First-principles data

H₃O⁺-assisted hydrolysis of Si(OSiH₃)(OH)₂–CH₃ (a cluster mimicking low-k organosilica) at the Si–C bond in water (extra explicit waters: 3, etchant: 1 M, mechanism: direct (no adduct), path: alternative to the lowest found) was studied in DLPNO-CCSD(T)/CBS//B3LYP-D4 plus ωB97M-V/SMD solvation (remark: this method missed its lab check; probably too high, as the hydronium must stay beside the bond), where its ΔG‡ at 25 °C (maximum rise in G from the reactants or any prior minimum) equals 198.7 kJ mol⁻¹.
hydrolysis of the Ga–As bond in the GaAs cluster model Ga(OH)₂(H₂O)-AsH₂ by H2O in aqueous solution (pure-water hydrolysis, 3 explicit water molecules added) was studied in DLPNO-CCSD(T)/CBS//B3LYP-D4 plus ωB97M-V/SMD solvation (remark: this method missed its lab check; rough, as its top isn't a saddle; the metal has fewer neighbors than in many solids, so may react far more easily than its film; the metal may hold too few waters; ωB97M-V's barriers on metals are below measured ones), where its ΔG‡ at 25 °C (maximum rise in G from the reactants or any prior minimum) equals 90.1 kJ mol⁻¹ and its log10 of the Eyring rate constant per bond (s⁻¹) in pure water at 25 °C equals -3.0.
Within ωB97M-V/SMD//B3LYP-D4, the aqueous oxidation of the Si-As bond of Si(OH)3-AsH2 (a cluster model of arsenic-doped silicon) by HO2⁻ (1 M etchant, +3 explicit H2O, multi-step oxidation) (remark: this method missed its lab check) is found to have a ΔG‡ at 25 °C (maximum rise in G from the reactants or any prior minimum) of 40.5 kJ mol⁻¹, a decadic logarithm of the Eyring–Polanyi rate per bond in s⁻¹ at 25 °C with etchant at 1 mol dm⁻³ of 5.7 and a log10 of the bimolecular Eyring rate constant per bond (L mol⁻¹ s⁻¹, 25 °C, dilute limit) of 8.5.
Within PBE0-D3(BJ)/SMD//B3LYP-D4, the reaction Si(CH₃)₃-OSi(OH)₃ + H₂PO₄⁻ (aqueous Si–O cleavage, cluster model for silylated oxides or low-k films) (adduct-free direct pathway, 1 M etchant, 3 added explicit waters) (remark: this method missed its lab check) is found to have a ΔG‡ at 25 °C (maximum rise in G from the reactants or any prior minimum) of 120.1 kJ mol⁻¹ and a decadic logarithm of the Eyring–Polanyi rate per bond in s⁻¹ at 25 °C with etchant at 1 mol dm⁻³ of -8.2.
the aqueous oxidation of the Si-H bond of Si(OH)3-H by H2O2 (3 further explicit waters, etchant at 1 mol/L, an alternative to the lowest path found, multistep oxidation) was studied in LC-ωPBE-D3(BJ)/SMD//B3LYP-D4 (remark: this method missed its lab check), where its ΔG‡ at 25 °C (maximum rise in G from the reactants or any prior minimum) equals 153.8 kJ mol⁻¹.
Within ωB97M-V/SMD//B3LYP-D4, the aqueous cleavage of the Si-N bond of Si(CH2SiH3)(OH)2-NHSiH3 (a cluster model of SiCN) by HF2⁻ (3 further explicit waters, etchant at 1 mol/L, associative path) (remark: this method missed its lab check; ωB97M-V's Si-N barriers are far below those from measured etch rates) is found to have a ΔG‡ at 25 °C (maximum rise in G from the reactants or any prior minimum) of 64.2 kJ mol⁻¹, a decadic logarithm of the Eyring–Polanyi rate per bond in s⁻¹ at 25 °C with etchant at 1 mol dm⁻³ of 1.6 and a log10 of the bimolecular Eyring rate constant per bond (L mol⁻¹ s⁻¹, 25 °C, dilute limit) of 1.6.
Within LC-ωPBE-D3(BJ)/SMD//B3LYP-D4, hydrolysis of the Si–Sn bond in the SiGeSn cluster model Si(OH)₃-SnH₃ by H2O in aqueous solution (in neat water with 3 additional explicit waters, associative route) (remark: this method missed its lab check) is found to have a ΔG‡ at 25 °C (maximum rise in G from the reactants or any prior minimum) of 82.1 kJ mol⁻¹ and a log10 of the Eyring rate constant per bond (s⁻¹) in pure water at 25 °C of -1.6.
Within PBE0-D3(BJ)/SMD//B3LYP-D4, Si–O bond cleavage in Si(OSiH₃)₂(OH)-OH (a cluster model of SiO₂) by HF₂⁻ in aqueous solution (with 3 extra explicit water molecules and 1 M etchant, via an associative route) (remark: this method missed its lab check) is found to have a ΔG‡ at 25 °C (maximum rise in G from the reactants or any prior minimum) of 56.1 kJ mol⁻¹ and a decadic logarithm of the Eyring–Polanyi rate per bond in s⁻¹ at 25 °C with etchant at 1 mol dm⁻³ of 3.0.
the aqueous oxidation of the Ge-Si bond of GeH-Si at a corner of a ten-atom cage cut from silicon and capped with H, as on a (111) face, with Si elsewhere (a cluster model of SiGe) by H2O2 (1 M etchant, +3 explicit H2O, multi-step oxidation) was studied in ωB97M-V/SMD//B3LYP-D4 (remark: this method missed its lab check; ωB97M-V's barriers for Ge and SiGe are far above those from measured etch rates), where its ΔG‡ at 25 °C (maximum rise in G from the reactants or any prior minimum) equals 125.5 kJ mol⁻¹, its decadic logarithm of the Eyring–Polanyi rate per bond in s⁻¹ at 25 °C with etchant at 1 mol dm⁻³ equals -9.2 and its log10 of the bimolecular Eyring rate constant per bond (L mol⁻¹ s⁻¹, 25 °C, dilute limit) equals -9.2.
Within ωB97M-V/C-PCM//B3LYP-D4, the aqueous cleavage of the Si-N bond of SiF-NH at a corner of the cage Si4(NH)6, whose other corners bear H (a cluster model of silicon nitride) by F⁻ (3 further explicit waters, etchant at 1 mol/L, associative path) (remark: this method missed its lab check; ωB97M-V's Si-N barriers are far below those from measured etch rates) is found to have a ΔG‡ at 25 °C (maximum rise in G from the reactants or any prior minimum) of 61.8 kJ mol⁻¹ and a decadic logarithm of the Eyring–Polanyi rate per bond in s⁻¹ at 25 °C with etchant at 1 mol dm⁻³ of 2.0.
Within PBE0-D3(BJ)/SMD//B3LYP-D4, the aqueous oxidation of the Si-Si bond of SiH(OH)-SiH2 in the ring SiH(OH)(SiH2)4 (a cluster model of amorphous silicon) by H2O2 (1 M etchant, +3 explicit H2O, multi-step oxidation) (remark: this method missed its lab check) is found to have a ΔG‡ at 25 °C (maximum rise in G from the reactants or any prior minimum) of 72.4 kJ mol⁻¹ and a decadic logarithm of the Eyring–Polanyi rate per bond in s⁻¹ at 25 °C with etchant at 1 mol dm⁻³ of 0.1.
the aqueous cleavage of the Si-H bond of SiH-H on an edge of a ten-atom cage cut from silicon and capped with H, as on a (100) face (a cluster model of silicon) by OH⁻ (with 3 extra explicit water molecules and 1 M etchant, via an associative route) was studied in ωB97M-V/C-PCM//B3LYP-D4 (remark: this method missed its lab check), where its ΔG‡ at 25 °C (maximum rise in G from the reactants or any prior minimum) equals 67.5 kJ mol⁻¹ and its decadic logarithm of the Eyring–Polanyi rate per bond in s⁻¹ at 25 °C with etchant at 1 mol dm⁻³ equals 1.0.
neutral Si–N hydrolysis of Si(NH₂)(OH)₂-NH₂ (Si3N4 cluster model) in water (3 further explicit waters, in pure water, a second alternative to the lowest path found, associative path) was studied in LC-ωPBE-D3(BJ)/SMD//B3LYP-D4 (remark: this method missed its lab check; ωB97M-V's Si-N barriers are far below those from measured etch rates), where its ΔG‡ at 25 °C (maximum rise in G from the reactants or any prior minimum) equals 56.2 kJ mol⁻¹.
nucleophilic cleavage of the Ge–H bond in Ge(GeH₃)(OH)₂–H (a cluster model for Ge) by the F⁻ anion in aqueous media (with 3 extra explicit water molecules and 1 M etchant, via an associative route other than the lowest route identified) was studied in LC-ωPBE-D3(BJ)/SMD//B3LYP-D4 (remark: this method missed its lab check; ωB97M-V's barriers for Ge and SiGe are far above those from measured etch rates), where its ΔG‡ at 25 °C (maximum rise in G from the reactants or any prior minimum) equals 157.9 kJ mol⁻¹.
Within r2SCAN-D4/SMD//B3LYP-D4, Ga-P bond breaking by acid hydrolysis (H₃O⁺, aqueous) in the Ga(OH)₂(H₂O)-PH₂ cluster model of GaP (1 further explicit water, etchant at 1 mol/L, hydrolysis) (remark: this method missed its lab check; the metal has fewer neighbors than in many solids, so may react far more easily than its film; the metal may hold too few waters; with so few waters the separated reactants lie too high, so the etchant seems too reactive; ωB97M-V's barriers on metals are below measured ones) is found to have a ΔG‡ at 25 °C (maximum rise in G from the reactants or any prior minimum) of 51.8 kJ mol⁻¹ and a decadic logarithm of the Eyring–Polanyi rate per bond in s⁻¹ at 25 °C with etchant at 1 mol dm⁻³ of 3.7.
Within r2SCAN-D4/SMD//B3LYP-D4, the aqueous cleavage of the Si-Si bond of Si(AsH2)(SiH3)(OH)-SiH3 (a cluster model of silicon with arsenic) by HF (with 3 extra explicit water molecules and 1 M etchant, via an associative route) (remark: this method missed its lab check) is found to have a ΔG‡ at 25 °C (maximum rise in G from the reactants or any prior minimum) of 97.0 kJ mol⁻¹ and a decadic logarithm of the Eyring–Polanyi rate per bond in s⁻¹ at 25 °C with etchant at 1 mol dm⁻³ of -4.2.
In–O bond cleavage in In(OH)₂(H₂O)-OIn(OH)₂(H₂O) (a cluster model of In₂O₃) by OH⁻ in aqueous solution (microsolvated by 3 additional H2O, c(etchant) = 1 mol/L, bond hydrolysis) was studied in r2SCAN-D4/SMD//B3LYP-D4 (remark: this method missed its lab check; the metal has fewer neighbors than in many solids, so may react far more easily than its film; the metal may hold too few waters; ωB97M-V's barriers on metals are below measured ones; forms with a further bridge, which can be much lower, were left out), where its ΔG‡ at 25 °C (maximum rise in G from the reactants or any prior minimum) equals 26.4 kJ mol⁻¹ and its decadic logarithm of the Eyring–Polanyi rate per bond in s⁻¹ at 25 °C with etchant at 1 mol dm⁻³ equals 8.2.
Within DLPNO-CCSD(T)/CBS//B3LYP-D4 plus ωB97M-V/SMD solvation, Si–O bond cleavage in Si(OSiH₃)(OH)F-OSiH₃ (a cluster model of SiO₂) by HF in aqueous solution (with 3 extra explicit water molecules and 1 M etchant, via an associative route other than the lowest route identified) (remark: this method missed its lab check) is found to have a ΔG‡ at 25 °C (maximum rise in G from the reactants or any prior minimum) of 57.7 kJ mol⁻¹.
Within PBE0-D3(BJ)/SMD//B3LYP-D4, the aqueous cleavage of the Si-Si bond of SiH2-SiH2 in the ring SiH2(SiH2)4 (a cluster model of amorphous silicon) by HF2⁻ (3 further explicit waters, etchant at 1 mol/L, associative path) (remark: this method missed its lab check; rough, as its top isn't a saddle) is found to have a ΔG‡ at 25 °C (maximum rise in G from the reactants or any prior minimum) of 92.8 kJ mol⁻¹ and a decadic logarithm of the Eyring–Polanyi rate per bond in s⁻¹ at 25 °C with etchant at 1 mol dm⁻³ of -3.5.
Within r2SCAN-D4/SMD//B3LYP-D4, the aqueous cleavage of the Si-O bond of Si(CH3)2(OSi(CH3)3)-OSi(CH3)3 by acid hydrolysis with H3O⁺ (adduct-free direct pathway, 1 M etchant, 3 added explicit waters) (remark: this method missed its lab check; the vibrations don't confirm a saddle; probably too high, as the hydronium must stay beside the bond) is found to have a ΔG‡ at 25 °C (maximum rise in G from the reactants or any prior minimum) of 91.6 kJ mol⁻¹ and a decadic logarithm of the Eyring–Polanyi rate per bond in s⁻¹ at 25 °C with etchant at 1 mol dm⁻³ of -3.3.
Within r2SCAN-D4/SMD//B3LYP-D4, the aqueous cleavage of the Si-H bond of Si(AsH2)(SiH3)(OH)-H (a cluster model of silicon with arsenic) by OH⁻ (with 3 extra explicit water molecules and 1 M etchant, via an associative route other than the lowest route identified) (remark: this method missed its lab check) is found to have a ΔG‡ at 25 °C (maximum rise in G from the reactants or any prior minimum) of 53.5 kJ mol⁻¹.
Ge–Si bond cleavage in GeH(SiH₃)(OH)-SiH₃ (a cluster model of SiGe) by OH⁻ in aqueous solution (with 3 extra explicit water molecules and 1 M etchant, via an associative route) was studied in PBE0-D3(BJ)/SMD//B3LYP-D4 (remark: this method missed its lab check; ωB97M-V's barriers for Ge and SiGe are far above those from measured etch rates), where its ΔG‡ at 25 °C (maximum rise in G from the reactants or any prior minimum) equals 84.0 kJ mol⁻¹ and its decadic logarithm of the Eyring–Polanyi rate per bond in s⁻¹ at 25 °C with etchant at 1 mol dm⁻³ equals -1.9.
Within PBE0-D3(BJ)/SMD//B3LYP-D4, hydrolysis of the Si–O bond in the SiO₂ cluster model Si(OH)₃-OSi(OH)₃ by H2O in aqueous solution (in neat water with 4 additional explicit waters, associative route) (remark: this method missed its lab check) is found to have a ΔG‡ at 25 °C (maximum rise in G from the reactants or any prior minimum) of 78.9 kJ mol⁻¹ and a log10 of the Eyring rate constant per bond (s⁻¹) in pure water at 25 °C of -1.0.
the aqueous cleavage of the Si-O bond of Si(OH)3-OH by HF (2 further explicit waters, etchant at 1 mol/L, associative path) was studied in ωB97M-V/SMD//B3LYP-D4 (remark: this method missed its lab check), where its ΔG‡ at 25 °C (maximum rise in G from the reactants or any prior minimum) equals 65.5 kJ mol⁻¹, its decadic logarithm of the Eyring–Polanyi rate per bond in s⁻¹ at 25 °C with etchant at 1 mol dm⁻³ equals 1.3 and its log10 of the bimolecular Eyring rate constant per bond (L mol⁻¹ s⁻¹, 25 °C, dilute limit) equals 1.3.
Within r2SCAN-D4/SMD//B3LYP-D4, the cleavage of the B–F bond of [BF₃-F]⁻ by OH⁻ in water (adduct-free direct pathway, 1 M etchant, 3 added explicit waters) (remark: this method missed its lab check; continuum solvation is poor at so high a charge) is found to have a ΔG‡ at 25 °C (maximum rise in G from the reactants or any prior minimum) of 182.4 kJ mol⁻¹ and a decadic logarithm of the Eyring–Polanyi rate per bond in s⁻¹ at 25 °C with etchant at 1 mol dm⁻³ of -19.2.
Within PBE0-D3(BJ)/SMD//B3LYP-D4, the Ge-Ge bond-breaking attack of OH⁻(aq) on the Ge(OH)₃-GeH₃ cluster model of germanium (with 3 extra explicit water molecules and 1 M etchant, via an associative route) (remark: this method missed its lab check; ωB97M-V's barriers for Ge and SiGe are far above those from measured etch rates) is found to have a ΔG‡ at 25 °C (maximum rise in G from the reactants or any prior minimum) of 74.0 kJ mol⁻¹ and a decadic logarithm of the Eyring–Polanyi rate per bond in s⁻¹ at 25 °C with etchant at 1 mol dm⁻³ of -0.2.
the aqueous cleavage of the Hf-O bond of Hf(OH)3-OHf(OH)3 (a cluster model of HfO2) by HBr (3 further explicit waters, etchant at 1 mol/L, its parts already together, a path on which the metal first binds the new group) was studied in ωB97M-V/SMD//B3LYP-D4 (remark: this method missed its lab check; the metal has fewer neighbors than in many solids, so may react far more easily than its film; the metal may hold too few waters; ωB97M-V's barriers on metals are below measured ones; forms with a further bridge, which can be much lower, were left out), where its ΔG‡ at 25 °C (maximum rise in G from the reactants or any prior minimum) equals 58.7 kJ mol⁻¹ and its log10 of the pseudo-first-order Eyring rate constant per bond in s⁻¹ at 25 °C and 1 mol/L preassociated etchant equals 2.5.
Within r2SCAN-D4/SMD//B3LYP-D4, the aqueous cleavage of the Si-O bond of SiH2(OSiH3)-OSiH3 (a cluster model of hydrogen silsesquioxane) by water (helped by H3PO4) (with 3 extra explicit water molecules and 1 M etchant, via an associative route) (remark: this method missed its lab check) is found to have a ΔG‡ at 25 °C (maximum rise in G from the reactants or any prior minimum) of 66.4 kJ mol⁻¹ and a decadic logarithm of the Eyring–Polanyi rate per bond in s⁻¹ at 25 °C with etchant at 1 mol dm⁻³ of 1.2.
Within LC-ωPBE-D3(BJ)/SMD//B3LYP-D4, the aqueous cleavage of the Si-H bond of Si(SiH3)(SnH3)(OH)-H (a cluster model of SiGeSn) by OH⁻ (3 further explicit waters, etchant at 1 mol/L, an alternative to the lowest path found, associative path) (remark: this method missed its lab check) is found to have a ΔG‡ at 25 °C (maximum rise in G from the reactants or any prior minimum) of 64.1 kJ mol⁻¹.
Within PBE0-D3(BJ)/SMD//B3LYP-D4, the aqueous cleavage of the Mo-O bond of MoO2(OH)-OMoO2OH (a cluster model of MoO3) by H2O2 (keeping its O-O bond) (3 further explicit waters, etchant at 1 mol/L, a path on which the metal first binds the new group) (remark: this method missed its lab check; the metal has fewer neighbors than in many solids, so may react far more easily than its film; the metal may hold too few waters; ωB97M-V's barriers on metals are below measured ones; forms with a further bridge, which can be much lower, were left out) is found to have a ΔG‡ at 25 °C (maximum rise in G from the reactants or any prior minimum) of 45.8 kJ mol⁻¹ and a decadic logarithm of the Eyring–Polanyi rate per bond in s⁻¹ at 25 °C with etchant at 1 mol dm⁻³ of 4.8.
the acid hydrolysis of the Si–C bond in Si(CH₂SiH₃)(OH)₂-CH₂SiH₃ (a cluster model of SiC or SiCO) by H₃O⁺ in aqueous solution (adduct-free direct pathway, 1 M etchant, 3 added explicit waters) was studied in PBE0-D3(BJ)/SMD//B3LYP-D4 (remark: this method missed its lab check; a lower path may exist; probably too high, as the hydronium must stay beside the bond), where its ΔG‡ at 25 °C (maximum rise in G from the reactants or any prior minimum) equals 152.9 kJ mol⁻¹ and its decadic logarithm of the Eyring–Polanyi rate per bond in s⁻¹ at 25 °C with etchant at 1 mol dm⁻³ equals -14.0.
Within DLPNO-CCSD(T)/CBS//B3LYP-D4 plus ωB97M-V/SMD solvation, Ge–H bond cleavage in the germanium cluster model GeH(GeH₃)₂-H by HF₂⁻ in aqueous solution (adduct-free direct pathway, 1 M etchant, 3 added explicit waters) (remark: this method missed its lab check; ωB97M-V's barriers for Ge and SiGe are far above those from measured etch rates) is found to have a ΔG‡ at 25 °C (maximum rise in G from the reactants or any prior minimum) of 154.1 kJ mol⁻¹ and a decadic logarithm of the Eyring–Polanyi rate per bond in s⁻¹ at 25 °C with etchant at 1 mol dm⁻³ of -14.2.